Computed values

rhombohedral MgSiB₂O₆ [R3̄, #148] by r²SCAN+rVV10 => net magnetic moment 0.00 μB per atom
monoclinic Ga₃N₂O₂F₁₁ [C2/c, #15] by r²SCAN+rVV10 => net magnetic moment 0.00 μB per atom
Al4B6O15 [R3] by DFT-r2SCAN => net magnetic moment 0.00 μB per atom
Ca6SnS8 [Fm-3m] by DFT-HSE06 => net magnetic moment 0.00 μB per atom
rhombohedral LiBC [R3m, #160] by vdW-DF3-opt2 => net magnetic moment 0.00 μB per atom
LaGaN2 [Cmcm] by DFT-r2SCAN => net magnetic moment 0.00 μB per atom
rhombohedral Ir₂Bi₂Te₃ [R3̄m, #166] by r²SCAN+D4 => net magnetic moment 0.00 μB per atom
trigonal HgPbSe₂ [P3m1, #156] by r²SCAN+rVV10 => net magnetic moment 0.00 μB per atom
K2Cd2W2Te4Br3Cl3 [P3] by r²SCAN+rVV10 => net magnetic moment 0.00 μB per atom
orthorhombic K₃Cs₂O [Immm, #71] by DFT-PBEsol => net magnetic moment 0.00 μB per atom
K2BaCu2O3 [Amm2] by r²SCAN+U => net magnetic moment 0.00 μB per atom
rhombohedral Al₂B₅ [R3̄m, #166] by DFT-r2SCAN => net magnetic moment 0.00 μB per atom
orthorhombic Al₂MgSiN₄ [Pmn2₁, #31] by DFT-r2SCAN => net magnetic moment 0.00 μB per atom
hexagonal Be₄TeO₇ [P6₃mc, #186] by DFT-r2SCAN => net magnetic moment 0.00 μB per atom
tetragonal Mg₂SeS [I4̄2d, #122] by DFT-r2SCAN => net magnetic moment 0.00 μB per atom
hexagonal Ta₇Ca₆N₁₄ [P6₃/m, #176] by DFT-r2SCAN => net magnetic moment 0.00 μB per atom